Computed values

## C vacancy with added 4 H near the interface of nitrided SiO2 on the polar faces of 4H-SiC, 3.8 Å into the 4H-SiC from interface 1, the Si face, (0001), of 4H-SiC against nitrided SiO2
TASK results
remark: one site in one model; a metastable level in HSE06; the same calculation in HSE06 missed its lab check
transition level above valence band of 4H-SiC (+2/+1): 1.29 eV